compound & space group & theory & calculated Eg^dir [eV] \\
\hline
CsHgN3O6 & R3, #146 & rSCAN & 2.579 \\